First-principles data

optB88-vdW//r2SCAN+rVV10 gives the reaction Hf(NMe2)4 → HfC8H24N4(H)* (in which the surface's O-H bond parts, with what it took from the surface in brackets; Hf(NMe2)4 = tetrakis(dimethylamido)hafnium) at a full inhibitor layer of phenylphosphonic acid (bound by PhPO3H2 + OH* → PC6H5O3* + H* + H2O; 3.3 per nm²) on OH-terminated amorphous HfO₂ (6.7 OH nm⁻²) (1.19 nm² cell) (remark: not checked against measurements; one patch of a glass that a learned potential made) an apparent activation energy relative to the separated reactants of 0.02 eV, an activation barrier from the adsorbed state of 1.31 eV and a reaction energy with the products still adsorbed, referenced to the separated reactants of -0.83 eV. rev-vdW-DF2//r2SCAN+rVV10 predicts that the reaction [C6H5N]H* + HfCp(NMe2)3 → [C6H5N]Hf(C5H5)(NMe2)2* + HNMe2 (HfCp(NMe2)3 = (cyclopentadienyl)tris(dimethylamido)hafnium) at a full inhibitor layer of aniline (bound by aniline → C6H6N* + ½ H2; 2.7 per nm²) on clean W(110) (1.48 nm² cell) (remark: not checked against measurements) has an apparent activation energy relative to the separated reactants of 0.94 eV, an activation barrier from the adsorbed state of 1.76 eV, a reaction energy with the products still adsorbed, referenced to the separated reactants of 0.62 eV and a reaction energy from the separated reactants to the separated products of 0.01 eV. rev-vdW-DF2//r2SCAN+rVV10 predicts that the reaction [C4H9S]* + Si(NCO)4 → NCO* + [C4H9S]Si(NCO)3 at a full inhibitor layer of butanethiol (bound by BuSH → C4H9S* + ½ H2; 6.1 per nm²) on clean Cu(111) (1.48 nm² cell) (remark: not checked against measurements; a surface atom is drawn up, over an unknown barrier; an inhibitor lifts off the surface, over an unknown barrier; from a constrained structure, not a true saddle) has an apparent activation energy relative to the separated reactants of 3.89 eV and an activation barrier from the adsorbed state of 4.26 eV. optB88-vdW//r2SCAN+rVV10 predicts that the reaction [C2H5S]* + Ru(EtCp)2 → EtCp* + [C2H5S]Ru(EtCp) (Ru(EtCp)2 = bis(ethylcyclopentadienyl)ruthenium) at a full inhibitor layer of ethanethiol (bound by EtSH → C2H5S* + ½ H2; 5.0 per nm²), less one molecule per cell, on clean TiN(100) (1.78 nm² cell) (remark: not checked against measurements; from a constrained structure, not a true saddle) has an apparent activation energy relative to the separated reactants of 1.12 eV and an activation barrier from the adsorbed state of 2.29 eV. r2SCAN+rVV10 gives the reaction O-[C3H9Si]* + MoCl5 → O-MoCl4* + [C3H9Si]Cl at a full inhibitor layer of (dimethylamino)trimethylsilane (bound by SiMe3(NMe2) + H* → SiC3H9* + C2H7N; 2.7 per nm²), less one molecule per cell, on amorphous MoO3 with 4.1 OH per nm² (a model of molybdenum's native oxide) (1.46 nm² cell) (remark: not checked against measurements; may be too low, as electrons probably enter the slab's coarsely sampled conduction band; one patch of a glass that a learned potential made) an apparent activation energy relative to the separated reactants of 1.71 eV and an activation barrier from the adsorbed state of 2.90 eV. optB88-vdW//r2SCAN+rVV10 gives the reaction N-H* + MoF6 → N-MoF5* + HF on θ-TaN(0001), with a full layer of NH in the places of the next N (0.89 nm² cell) (remark: r2SCAN+rVV10 missed its lab check on barriers; its electronic state is in doubt) an apparent activation energy relative to the separated reactants of 0.07 eV. r2SCAN+rVV10 predicts that the reaction MoO2Cl2 → MoO2Cl* + Cl* at a full inhibitor layer of aniline (bound by aniline → aniline*; 1.3 per nm²), less one molecule per cell, on bare Ir(111) (1.59 nm² cell) (remark: not checked against measurements; an unconfirmed saddle) has an apparent activation energy relative to the separated reactants of -2.10 eV, an activation barrier from the adsorbed state of 0.55 eV and a shift of the transition-state energy by the inhibitor, inhibited less uninhibited surface, each at its best site of 0.31 eV. rev-vdW-DF2//r2SCAN+rVV10 gives the reaction Mo(PhEt)2 → Mo(PhEt)* + PhEt (Mo(PhEt)2 = bis(ethylbenzene)molybdenum) on F/NH-terminated amorphous Si₃N₄ (4.3 F nm⁻², 4.3 NH nm⁻²) (1.16 nm² cell) (remark: r2SCAN+rVV10 missed its lab check on barriers; a lower path may exist; a structure isn't fully relaxed; from a constrained structure, not a true saddle; its edge-sharing tetrahedra may be unusually reactive; one patch of a glass that a learned potential made; the slab has a lower form) an apparent activation energy relative to the separated reactants of 1.12 eV. ωB97M-V//r2SCAN+rVV10 gives the reaction O-H* + MoO2Cl2 → O-MoO2Cl* + HCl at a full inhibitor layer of (dimethylamino)dimethyl(3,3,3-trifluoropropyl)silane (bound by SiMe2(C2H4CF3)(NMe2) + H* → SiC5H10F3* + C2H7N; 2.1 per nm²) on OH-terminated amorphous SiO₂ (4.1 OH nm⁻²) (1.45 nm² cell) (remark: not checked against measurements; an unconfirmed saddle; one patch of a glass that a learned potential made; the slab has a lower form) an apparent activation energy relative to the separated reactants of 0.30 eV and an activation barrier from the adsorbed state of 0.84 eV. rev-vdW-DF2//r2SCAN+rVV10 predicts that the reaction O-H* + Hf(NMe2)4 → O-Hf(NMe2)3* + HNMe2 (Hf(NMe2)4 = tetrakis(dimethylamido)hafnium) at a full inhibitor layer of 3-hexyne (bound by hexyne + H* → C6H11*; 2.8 per nm²), less one molecule per cell, on native oxide of Co metal (wurtzite CoO(0001) model, 5.7 bridging OH groups per nm²) (1.40 nm² cell) (remark: not checked against measurements; the top may be a constrained point on the way into the layer; this method nearly closes the oxide's gap) has an apparent activation energy relative to the separated reactants of -0.04 eV. ωB97M-V//r2SCAN+rVV10 predicts that the reaction [C6H5N]H* + Hf(NMe2)4 → [C6H5N]Hf(NMe2)3* + HNMe2 (Hf(NMe2)4 = tetrakis(dimethylamido)hafnium) at a full inhibitor layer of aniline (bound by aniline + OH* → C6H6N* + H2O; 3.3 per nm²), less one molecule per cell, on (0001)-oriented hexagonal La₂O₃ with a hydroxyl-terminated surface carrying 10.0 OH sites per nm² (1.20 nm² cell) (remark: not checked against measurements; the slab has a lower form; the surface has many forms, and lower ones may exist) has an apparent activation energy relative to the separated reactants of 0.34 eV, an activation barrier from the adsorbed state of 1.39 eV, a reaction energy with the products still adsorbed, referenced to the separated reactants of -0.15 eV and a reaction energy from the separated reactants to the separated products of -0.17 eV. optB88-vdW//r2SCAN+rVV10 predicts that the reaction Ru(tmm)(CO)3 → Ru(tmm)(CO)2* + CO (Ru(tmm)(CO)3 = tricarbonyl(trimethylenemethane)ruthenium) at a full inhibitor layer of pyridine (bound by pyridine → pyridine*; 1.9 per nm²), less one molecule per cell, on disordered RuO₂ on Ru(0001) with an OH density of 3.8 nm⁻² (ruthenium native-oxide model) (1.57 nm² cell) (remark: not checked against measurements; from a constrained structure, not a true saddle; its electronic state is in doubt; one patch of a glass that a learned potential made; the products lie above the transition state) has an apparent activation energy relative to the separated reactants of -0.15 eV and a shift of the transition-state energy by the inhibitor, inhibited less uninhibited surface, each at its best site of -0.44 eV. rev-vdW-DF2//r2SCAN+rVV10 gives the reaction MoCl5 → MoCl4* + Cl* at a full inhibitor layer of (dimethylamino)dimethyl(3,3,3-trifluoropropyl)silane (bound by SiMe2(C2H4CF3)(NMe2) → SiC7H15NF3* + ½ H2; 2.0 per nm²) on bare Mo(110) (1.54 nm² cell) (remark: not checked against measurements; the top may be a constrained point on the way into the layer) an apparent activation energy relative to the separated reactants of -0.69 eV. rev-vdW-DF2//r2SCAN+rVV10 predicts that the reaction MoO2Cl2 → MoOCl2* + O* at a full inhibitor layer of butanal (bound by butanal → C4H7O* + ½ H2; 3.8 per nm²) on clean Ru(0001) (1.57 nm² cell) (remark: not checked against measurements; a higher saddle may lie on the way; an unconfirmed saddle; the inhibitors move aside, over an unknown barrier) has an apparent activation energy relative to the separated reactants of -0.89 eV, an activation barrier from the adsorbed state of 0.32 eV and a shift of the transition-state energy by the inhibitor, inhibited less uninhibited surface, each at its best site of 1.63 eV. optB88-vdW//r2SCAN+rVV10 predicts that the reaction O-[C4H11Si]* + MoO2Cl2 → O-MoOCl2(O[C4H11Si])* at a full inhibitor layer of butylsilane (bound by SiH3(nBu) + H* → SiC4H11* + H2; 2.7 per nm²) on OH-terminated amorphous Al₂O₃ (7.2 OH nm⁻²) (1.11 nm² cell) (remark: not checked against measurements; from a constrained structure, not a true saddle; one patch of a glass that a learned potential made; the slab has a lower form) has an apparent activation energy relative to the separated reactants of 0.03 eV and an activation barrier from the adsorbed state of 0.86 eV. optB88-vdW//r2SCAN+rVV10 gives the reaction [C4H9O3P]H* + Hf(NMe2)4 → [C4H9O3P]Hf(NMe2)3* + HNMe2 (Hf(NMe2)4 = tetrakis(dimethylamido)hafnium) at a full inhibitor layer of butylphosphonic acid (bound by BuPO3H2 → PC4H10O3* + ½ H2; 5.4 per nm²), less one molecule per cell, on clean Co(0001) (1.47 nm² cell) (remark: not checked against measurements; an unconfirmed saddle) an apparent activation energy relative to the separated reactants of 0.94 eV and an activation barrier from the adsorbed state of 1.90 eV. optB88-vdW//r2SCAN+rVV10 predicts that the reaction MoO2Br* + H2 → MoHO2* + HBr on amorphous Ta2O5 with 4.7 OH per nm², carrying the product of O-H* + MoO2Br2 → O-MoO2Br* + HBr (1.27 nm² cell) (remark: not checked against measurements; one patch of a glass that a learned potential made; the precursor's own reaction is doubtful; the slab has a lower form) has an apparent activation energy relative to the separated reactants of 1.46 eV, a reaction energy with the products still adsorbed, referenced to the separated reactants of 1.17 eV, a reaction energy from the separated reactants to the separated products of 1.55 eV and a by-product desorption energy of 0.38 eV. r2SCAN+rVV10 gives the reaction Hf(NMe2)4 → C8H23HfN4* + H* (by C-H scission; Hf(NMe2)4 = tetrakis(dimethylamido)hafnium) at a full inhibitor layer of (dimethylamino)trimethylsilane (bound by SiMe3(NMe2) → SiC5H14N* + ½ H2; 2.0 per nm²), less one molecule per cell, on clean Rh(111) (0.99 nm² cell) (remark: not checked against measurements; r2SCAN+rVV10's magnetism here may be an artefact) an apparent activation energy relative to the separated reactants of -0.81 eV, an activation barrier from the adsorbed state of 0.46 eV, a shift of the transition-state energy by the inhibitor, inhibited less uninhibited surface, each at its best site of 2.83 eV and a reaction energy with the products still adsorbed, referenced to the separated reactants of -1.57 eV. r2SCAN+rVV10 gives the reaction HfCp(NMe2)3 → Hf(C5H5)(NMe2)2* + NMe2* (HfCp(NMe2)3 = (cyclopentadienyl)tris(dimethylamido)hafnium) on hydroxylated wz-ZnO(0001) slab with a bridging OH surface density of 5.6 nm⁻² (1.08 nm² cell) (remark: this method missed its lab check on barriers; the polar slab has an unscreened field; the saddle may be that of another motion) an apparent activation energy relative to the separated reactants of -1.58 eV.